DFT results

Ce2H2IBr3 (space group P3m1)
functional: r2SCAN+rVV10
Ce 5d orbital occupancy per atom: 1.8
Ce 4f orbital occupancy per atom: 1.2
occupied Ce 4f band center relative to the valence band maximum: -0.35 eV
H 1s orbital occupancy per atom: 1.1
occupied H 1s band center relative to the valence band maximum: -3.42 eV
I 5p orbital occupancy per atom: 5.2

AgPb₄O₄Cl (space group P4/n)
functional: r2SCAN+rVV10
O 2p orbital occupancy per atom: 4.9
occupied O 2p band center relative to the valence band maximum: -2.46 eV
Cl 3p orbital occupancy per atom: 5.5
occupied Cl 3p band center relative to the valence band maximum: -2.72 eV

LaCoRhGa2 (space group P21/m)
functional: DFT-r2SCAN
La 5d orbital occupancy per atom: 2.1
barycentre of the filled part of the La 5d band referenced to the Fermi energy: -2.72 eV
La 4f orbital occupancy per atom: 0.2
barycentre of the filled part of the La 4f band referenced to the Fermi energy: -1.79 eV
Co 3d orbital occupancy per atom: 7.9
barycentre of the filled part of the Co 3d band referenced to the Fermi energy: -1.85 eV

monoclinic InNbO₄
functional: DFT-r2SCAN
In 5s orbital occupancy per atom: 0.5
occupied In 5s band center relative to the valence band maximum: -4.90 eV
In 5p orbital occupancy per atom: 0.7
occupied In 5p band center relative to the valence band maximum: -3.30 eV
Nb 4d orbital occupancy per atom: 2.5
occupied Nb 4d band center relative to the valence band maximum: -3.33 eV

BaMnO(BO₃) (space group Pnma)
functional: r2SCAN+U
Ba 5p orbital occupancy per atom: 5.9
occupied Ba 5p band center relative to the valence band maximum: -11.37 eV
Mn 3d orbital occupancy per atom: 4.9
occupied Mn 3d band center relative to the valence band maximum: -3.58 eV
B 2p orbital occupancy per atom: 1.1
occupied B 2p band center relative to the valence band maximum: -5.10 eV

Y₆C₂OS₃ (space group C2/m)
functional: DFT-r2SCAN
Y 4d orbital occupancy per atom: 1.8
barycentre of the filled part of the Y 4d band referenced to the Fermi energy: -3.54 eV
C 2p orbital occupancy per atom: 3.4
barycentre of the filled part of the C 2p band referenced to the Fermi energy: -2.36 eV
O 2p orbital occupancy per atom: 5.0
barycentre of the filled part of the O 2p band referenced to the Fermi energy: -5.63 eV

Cr₂Ni₉Al (space group P4/mmm)
functional: DFT-r2SCAN
Cr 3d orbital occupancy per atom: 5.1
barycentre of the filled part of the Cr 3d band referenced to the Fermi energy: -2.45 eV
Ni 3d orbital occupancy per atom: 8.8
barycentre of the filled part of the Ni 3d band referenced to the Fermi energy: -2.13 eV
Al 3p orbital occupancy per atom: 2.5
barycentre of the filled part of the Al 3p band referenced to the Fermi energy: -4.38 eV

TiNi₅P (space group P4/mmm)
functional: DFT-r2SCAN
Ti 3d orbital occupancy per atom: 2.9
barycentre of the filled part of the Ti 3d band referenced to the Fermi energy: -3.12 eV
Ni 3d orbital occupancy per atom: 8.8
barycentre of the filled part of the Ni 3d band referenced to the Fermi energy: -2.64 eV
P 3p orbital occupancy per atom: 3.9
barycentre of the filled part of the P 3p band referenced to the Fermi energy: -5.96 eV

Mg4Cu3Ag (space group P4/mmm)
functional: DFT-r2SCAN
Cu 3d orbital occupancy per atom: 9.9
barycentre of the filled part of the Cu 3d band referenced to the Fermi energy: -3.12 eV
Ag 4d orbital occupancy per atom: 9.9
barycentre of the filled part of the Ag 4d band referenced to the Fermi energy: -5.62 eV

Zr₃CoGa₃ (space group C2/m)
functional: DFT-r2SCAN
Zr 4d orbital occupancy per atom: 3.0
barycentre of the filled part of the Zr 4d band referenced to the Fermi energy: -1.66 eV
Co 3d orbital occupancy per atom: 7.8
barycentre of the filled part of the Co 3d band referenced to the Fermi energy: -2.09 eV
Ga 4s orbital occupancy per atom: 1.1
barycentre of the filled part of the Ga 4s band referenced to the Fermi energy: -6.73 eV

SrLaO2Br (space group Cmcm)
functional: DFT-r2SCAN
La 5d orbital occupancy per atom: 1.3
occupied La 5d band center relative to the valence band maximum: -1.63 eV
La 4f orbital occupancy per atom: 0.2
occupied La 4f band center relative to the valence band maximum: -0.80 eV
O 2p orbital occupancy per atom: 4.9
occupied O 2p band center relative to the valence band maximum: -1.01 eV

MnGeOTe (space group P2₁/m)
functional: DFT-r2SCAN
O 2p orbital occupancy per atom: 4.9
occupied O 2p band center relative to the valence band maximum: -5.13 eV
Te 5s orbital occupancy per atom: 1.8
occupied Te 5s band center relative to the valence band maximum: -11.57 eV
Te 5p orbital occupancy per atom: 4.8
occupied Te 5p band center relative to the valence band maximum: -3.04 eV

Na₂LaBiSe₄ (space group P2/m)
functional: r2SCAN+rVV10
La 5d orbital occupancy per atom: 1.8
La 4f orbital occupancy per atom: 0.2
occupied La 4f band center relative to the valence band maximum: -0.95 eV
Bi 6s orbital occupancy per atom: 2.0
occupied Bi 6s band center relative to the valence band maximum: -9.86 eV
Bi 6p orbital occupancy per atom: 2.2

Ti₅ZnSn₃ (space group P6₃/mcm)
functional: DFT-r2SCAN
Sn 5p orbital occupancy per atom: 3.2
barycentre of the filled part of the Sn 5p band referenced to the Fermi energy: -2.89 eV

Ni₂RhTe₃ (space group P2₁/m)
functional: r2SCAN+rVV10
Te 5p orbital occupancy per atom: 4.2
barycentre of the filled part of the Te 5p band referenced to the Fermi energy: -3.86 eV

KYP₂S₇ (space group P2₁/c)
functional: DFT-r2SCAN
K 3p orbital occupancy per atom: 6.0
occupied K 3p band center relative to the valence band maximum: -12.88 eV
Y 4d orbital occupancy per atom: 1.7
P 3p orbital occupancy per atom: 2.8
S 3p orbital occupancy per atom: 4.6
occupied S 3p band center relative to the valence band maximum: -2.12 eV